{"formula": "cubic YScPd₂", "sg": "#225", "xc": "r2SCAN+SOC", "density of states within about 0.4 eV of the Fermi energy [states/eV per atom]": 0.632}
{"formula": "BaPdIn", "sg": "P213", "xc": "DFT-LDA", "density of states within about 0.4 eV of the Fermi energy [states/eV per atom]": 0.657}
{"formula": "orthorhombic LaCuIn₃", "sg": "#42", "xc": "r2SCAN meta-GGA", "density of states within about 0.4 eV of the Fermi energy [states/eV per atom]": 0.334, "G_VRH [GPa]": 31.13, "aggregate Young's modulus Y (VRH) [GPa]": 81.23, "isotropic Poisson ratio (VRH)": 0.305, "vL (polycrystal) [km/s]": 3.821, "polycrystalline shear wave velocity [km/s]": 2.026}
{"formula": "rutile vanadium dioxide", "xc": "MS-B86bl", "density of states within about 0.4 eV of the Fermi energy [states/eV per atom]": 0.441, "spin polarization P close to the Fermi level [%]": 99.55, "largest on-site spin moment [μB]": 1.124}
{"formula": "monoclinic HfTaVSi₆", "sg": "#3", "case": "scandium substituting for tantalum (Sc_Ta), on 1 of 4 sublattice sites", "xc": "HSE06 hybrid DFT", "density of states within about 0.4 eV of the Fermi energy [states/eV per atom]": 0.242}
{"formula": "TaCoTe2", "sg": "P21/c", "xc": "r2SCAN+rVV10", "density of states within about 0.4 eV of the Fermi energy [states/eV per atom]": 0.637}
{"formula": "monoclinic Hf₃Zr₂Ti₂N₇", "sg": "#12", "xc": "r2SCAN+SOC", "density of states within about 0.4 eV of the Fermi energy [states/eV per atom]": 0.387}
{"formula": "Hf3TiAs4", "sg": "P3m1", "xc": "HSE06 hybrid DFT", "density of states within about 0.4 eV of the Fermi energy [states/eV per atom]": 0.272}